AlLaPt₂ in P6₃/mmc, no. 194 by r²SCAN => V_zz at the La nucleus -11.1 ×10²¹ V/m², asymmetry parameter of the electric field gradient at La 0.00, absolute value of eQV_zz/h at the lanthanum nucleus 55.1 MHz, highest-frequency La NQR line 11.8 MHz, V_zz at the Al nucleus 3.09 ×10²¹ V/m², asymmetry parameter of the electric field gradient at Al 0.00
Cu₃Se₄Zr in Amm2, no. 38 by r²SCAN => CIELAB lightness L* 69, CIE 1976 a* coordinate -3, yellowness (b*) 10, CIE 1976 a,b chroma 10
ZrIr2Zn in Fm-3m by r²SCAN => CIELAB lightness L* 75, CIE 1976 a* coordinate 17, yellowness (b*) 2, CIE 1976 a,b chroma 17
CsO₆PuTa in Imma, no. 74 by r²SCAN => hole effective mass along the b axis 3.0 m₀, effective mass of holes in the c direction 27 m₀